Compound, Symmetry, Theory, Heat of formation [eV per atom]
SrCaMgPAs, Cmc21, DFT (LDA), -1.19